Task: estimate the r²SCAN result for CrIr3 intermetallic [Pmmn].
Answer: lattice constant a 4.266 Å, lattice constant b 5.399 Å, lattice constant c 4.687 Å, density 19.34 g/cm³, mean distance to the nearest neighbour 2.632 Å and shortest distance between two atoms 2.627 Å

Task: estimate the r²SCAN result for Sc substituting for Ta in a sheet of TaMoS2Te2 (1 in 6).
Answer: lattice constant a 3.476 Å, lattice constant b 6.022 Å, height between the outermost atoms 3.471 Å, mean distance from the doped site to its 3 nearest neighbours 2.494 Å and change in area per atom 0.638 %